With r2SCAN+D3(BJ), we obtain for tetragonal Bi2Cu2O2SSe [P4mm] a formation energy from the elements of -0.8 eV per atom.

With HSEsol, we obtain for the (010) facet of orthorhombic SnSeTe [Pnma] (8.1 Å film) an electron affinity (EA) of 4.4 eV.